Simulation summary

formula; space group; functional; remark; mixing enthalpy with respect to P4/mmm RuRh2Ga3 and P4/mmm RuRh2In3 [meV atom⁻¹]
Ga5InRh4Ru2; I4/mmm, no. 139; LDA; doubtful: it includes the strain energy of another functional's geometry; 23.74